Calculated properties

SevenNet-0 (machine-learned potential) gives InPdAu2 (I-4m2) a bulk modulus of 128 GPa.

DFT-r2SCAN gives AlNi2W (P6_3/mmc) a volume per atom of 13 Å3/atom.

r²SCAN+SOC predicts that Sn7Pd5 (I4mm) (uniaxially strained by -1.5% along [100]) has a N(E) within ~0.4 eV of E_F of 0.352 states/eV per atom.

r²SCAN+rVV10 gives RaPbSeO6 (P312) a formation energy per atom of -1.4 eV/atom.